Crystal  Case  Theory  new Mo-H bond length in the product [Å]
α-cristobalite SiO2(101) terminated by 4.9 non-geminal single silanol groups per nm²  reaction O-MoCl4* + H2 → O-MoHCl3* + HCl (co-reactant's ligand exchange; following O-H* + MoCl5 → O-MoCl4* + HCl; the grafted Mo is bonded to one O of the surface), 1.63 nm² surface cell  r2SCAN+rVV10  1.66